{"compound": "BiCa", "system": "(10-10) thin film, ≈13-Å-thick layer", "method": "SG4", "remark": "doubtful", "work function [eV]": 2.69}
{"compound": "Sn5Co2La4", "space_group": "C2/m, no. 12", "method": "BLYP", "density of states within about 0.4 eV of the Fermi level [states/eV per atom]": 0.818}
{"compound": "CuNbSe2", "space_group": "P6_3mc, no. 186", "system": "neutral native Cu interstitial, 32-site supercell", "method": "r2SCAN", "density of states within about 0.4 eV of the Fermi level [states/eV per atom]": 0.240}
{"compound": "SnIn2Ag8(100) slab", "space_group": "C2/m, no. 12", "system": "14.3 Å thick film", "method": "HSE06", "remark": "doubtful", "density of states within about 0.2 eV of the Fermi level [states/eV per atom]": 0.294}
{"compound": "GaAlAg2S4", "space_group": "C2, no. 5", "method": "sX-LDA", "remark": "doubtful: it includes the strain energy of another functional's geometry", "energy of mixing from AgGaS2 and AgAlS2 in the I-42d structure [meV/atom]": 0.589}
{"compound": "PdCo5(110) slab", "space_group": "P4/mmm, no. 123", "system": "5.4 Å thick film", "method": "PBEsol", "work function [eV]": 4.90}
{"compound": "AlV4C2", "space_group": "Cmcm, no. 63", "system": "Se-on-C substitution, site fraction 1/12", "method": "r2SCAN", "lattice constant a [Å]": 3.078, "lattice constant b [Å]": 9.963, "lattice constant c [Å]": 10.63, "mean distance from the doped site to its 6 nearest neighbours [Å]": 2.330, "change in volume per atom [%]": 3.339}
{"compound": "Bi2PdLa(100) slab", "space_group": "P4/nmm, no. 129", "system": "9.3 Å thick film", "method": "HSE06", "remark": "doubtful: it includes the strain energy of another functional's geometry", "surface energy [J/m²]": 0.73}
{"compound": "Hg2Zn5Se2Te5", "space_group": "P1", "system": "neutral Hg interstitial, 28-atom cell, from the pure elements", "method": "LDA", "remark": "doubtful: it includes the strain energy of another functional's geometry", "formation energy [eV]": 1.40}
{"compound": "Al3N2As", "space_group": "P3m1, no. 156", "system": "neutral Al-site vacancy (site 6 of 6), vs. pure elements, 36 atoms/cell", "method": "r2SCAN", "formation energy [eV]": 2.21}
{"compound": "Ca4SnP", "space_group": "P4/mmm", "system": "(101) surface, 8.2 Å film", "method": "PBEsol", "work function [eV]": 2.10}
{"compound": "InPd4Sr", "space_group": "F-43m, no. 216", "method": "WC", "remark": "doubtful: it includes the strain energy of another functional's geometry", "formation energy [eV per atom]": -0.55}
{"compound": "In6GaAs7", "space_group": "P1", "system": "Te substituting for As (site 3 of 4), 1 in 14", "method": "N12", "remark": "doubtful", "substitution energy [eV]": 0.34}
{"compound": "Al12Mn", "space_group": "Im-3, no. 204", "system": "Cr-on-Al substitution, site fraction 1/24", "method": "HSEsol", "remark": "doubtful: the cells may be in different spin or electronic states, so their differences needn't come from the stated change", "density of states within about 0.4 eV of the Fermi level [states/eV per atom]": 0.359, "net spin moment of the cell [μB]": 8.368}
{"compound": "RhNb5Ta4(101) slab", "space_group": "P4/mmm, no. 123", "system": "9.6 Å thick film", "method": "r2SCAN", "density of states within about 0.2 eV of the Fermi level [states/eV per atom]": 0.918}
{"compound": "GaBAs2", "space_group": "P3m1, no. 156", "system": "neutral As-site vacancy (next to 1 B and 3 Ga), 36-site supercell", "method": "PBEsol", "remark": "doubtful", "net spin moment of the cell [μB]": 0.250, "largest spin moment on one atom [μB]": 0.111}
{"compound": "Fe2CsSb2", "space_group": "I4/mmm, no. 139", "method": "r2SCAN", "remark": "doubtful: the cells may differ in a second way, such as a distortion that only some of them made, so their differences needn't come from the stated change", "magnetic moment [μB per atom]": 0.99}
{"compound": "Ni2CoMoSi5", "space_group": "I-4m2, no. 119", "method": "HSE06", "density of states within about 0.4 eV of the Fermi level [states/eV per atom]": 0.276}
{"compound": "hcp Ag", "system": "Hf at a substitutional site, site fraction 1/36", "method": "r2SCAN", "lattice constant a [Å]": 2.912, "lattice constant c [Å]": 4.750, "mean distance from the doped site to its 12 nearest neighbours [Å]": 2.916, "change in volume per atom [%]": 0.486}
{"compound": "Mg2CrFeAl2O8", "space_group": "Imm2", "method": "rigid-ion Morse (force field)", "remark": "not the ground state", "volume [Å³ per atom]": 9.7}
{"compound": "W7Co6", "space_group": "R-3m", "system": "(10-11) surface, 4.1 Å film", "method": "r2SCAN", "mean distance to the nearest neighbour [Å]": 2.397, "distance between the film's outermost nuclei [Å]": 3.238, "shortest distance between two atoms [Å]": 2.316}
{"compound": "NiMgSi(010) slab", "space_group": "Pnma, no. 62", "system": "4.0 Å thick film", "method": "HSE06", "density of states within about 0.2 eV of the Fermi level [states/eV per atom]": 0.361}
{"compound": "Ge2Si5", "space_group": "C2/m", "system": "(001) surface, 17.6 Å film, hydrogen-capped", "method": "PBEsol", "surface energy relative to the bulk and H2 molecules [J/m²]": 0.205}
{"compound": "MnSrF6(11-20) slab", "space_group": "R-3m, no. 166", "system": "3.6 Å thick film", "method": "r2SCAN+rVV10", "largest spin moment on one atom [μB]": 2.574}